First-principles data

Formula	Symmetry	System	Functional	Remark	Result	experimental value
TiMnIr8	P4/m	-	AM05	doubtful: it includes the strain energy of another functional's geometry	mixing energy relative to MnIr4 and TiIr4 in the I4/m structure -10.01 meV atom⁻¹	-
Ba3Ca5Cd2	P1	-	r²SCAN+D3(BJ)	-	mean atomic volume 41.6 Å^3/atom	-
NaLi3Te2	P-4m2	-	r2SCAN	-	mean atomic volume 25.3 Å^3/atom	-
BaSr2MgAg2	I4mm	-	AM05	doubtful: it includes the strain energy of another functional's geometry	formation energy from the elements -0.12 eV/atom	-
Ta4Nb5	P-3m1	on the lattice of Ta4W5	HISS	-	N(E) within ~0.2 eV of EF 1.013 states/eV per atom	-
In4C2SSe	I-4	-	r2SCAN	-	mean atomic volume 21.4 Å^3/atom	-
La2Co4Bi3As	Amm2	-	r2SCAN	-	net magnetization 0.59 μ_B/atom	-
Mg3HgTe4	P-43m	-	BLYP	without LO-TO splitting	ω_max(Γ) 244 cm-1	-
rock-salt TaC	Fm-3m	+3% uniaxial strain along [111], other dimensions held	HSE06	-	softest optical mode frequency at q = 0 (negative if unstable) 523.4 cm-1	-
In2Al4P3Bi3	P3m1	-	OFR2	doubtful: it includes the strain energy of another functional's geometry	formation energy from the elements -0.16 eV/atom	-
HfIrSi2	Pmn21	-	r²SCAN+rVV10	-	mean atomic volume 15.0 Å^3/atom	-
MoRuRhSi	I4/mmm	-	PET-OMat-S (machine-learned potential)	-	formation energy from the elements -0.44 eV/atom	-
RbBr3	P-1	on the lattice of KBr3	PET-OMAD-S (machine-learned potential)	without LO-TO splitting	ω_max(Γ) 174 cm-1	-
ZnCrO3	R-3	-	GAM	-	net magnetization 0.40 μ_B/atom	-
SiSSe	C2/m	-3% biaxial strain in the (001) plane	rVV10	-	softest optical mode frequency at q = 0 (negative if unstable) 65.46 cm-1	-
Fr2KIBr2	C2/m	-	mBEEF	doubtful: it includes the strain energy of another functional's geometry	mixing energy relative to Fr2KI3 and Fr2KBr3 in the P-3m1 structure 6.083 meV atom⁻¹	-
VFeRhPt	Pmmm	+1% uniaxial strain along [001]	r2SCAN	doubtful; without LO-TO splitting	ω_max(Γ) 218 cm-1	-
RbI	P63/mmc	-	HSE06	-	calculated min. direct gap 4.854 eV	RbI (rocksalt, Fm-3m): band gap = 6.1 eV
LaSc2InN	P4/mmm	-	r2SCAN	-	N(E) within ~0.4 eV of EF 0.578 states/eV per atom; highest Gamma-point phonon wavenumber of the calculated cell 439.2 cm-1	-
BaMg2Ag2	I4/mmm	-	PBEsol	-	N(E) within ~0.2 eV of EF 0.556 states/eV per atom; isotropic shear modulus μ (Hill approximation) 14.99 GPa; Young's modulus (Voigt–Reuss–Hill average) 40.05 GPa; elastic stiffness c11 52.91 GPa; elastic stiffness c12 33.18 GPa; elastic stiffness c13 33.49 GPa	-
LaRuIn5	P4/mmm	-	PET-MAD-S 1.6 (machine-learned potential)	-	mean atomic volume 23.9 Å^3/atom	-
Al4As3Sb	Pmm2	at 6 GPa	r2SCAN	-	mean atomic volume 22.7 Å^3/atom	-
Mg7HgO8	Cmmm	-	PBEsol	-	bulk modulus B 154 GPa	-
Sn3TeSe8	R-3m	+0.75% shear strain between [11-20] and [0001]	r²SCAN+D3(BJ)	-	elastic strain energy 0.038 meV atom⁻¹; σ_shear 0.061 GPa; N(E) within ~0.4 eV of EF 0.117 states/eV per atom	-
HfSeTe	P3m1	-	MS2	-	calculated VBM–CBM gap 0.00 eV	-
GaAl3N2As2	P3m1	-	r2SCAN	-	formation energy from the elements -0.47 eV/atom	-
Cu3AsSe4	P-43m	-	PET-OMat-S (machine-learned potential)	-	bulk modulus B 64 GPa	-
Sr2Mg3O5	Immm	-	r2SCAN	without LO-TO splitting	ω_max(Γ) 605 cm-1	-
1T-TaSe2	P-3m1	+0.8% uniaxial strain along [11-20]	HSE06+D3(BJ)	-	N(E) within ~0.2 eV of EF 0.384 states/eV per atom; average band velocity magnitude at EF 6.954 10⁵ m/s; elastic strain energy 0.654 meV atom⁻¹; σ (uniaxial, tension positive) 1.313 GPa	-
HfV3N4	Pmm2	on the lattice of HfNb3N4	r2SCAN	doubtful	net magnetization 0.30 μ_B/atom	-
Sn2GeSiAs4	I-42m	-	r2SCAN	without LO-TO splitting	ω_max(Γ) 334 cm-1	-
MgSn3	Pm-3m	-	PBEsol	-	mean atomic volume 24.9 Å^3/atom	-